{"formula": "SiC", "sg": "P63mc", "case": "wurtzite structure, in tension along [0001], other stresses relaxed", "xc": "r2SCAN", "ε_trans along [2-1-10] at ε_axial = +15% [%]": -0.3, "ε_trans along [2-1-10] at ε_axial = +16.2% [%]": -0.3, "ε_trans along [2-1-10] at ε_axial = +17.5% [%]": -0.3}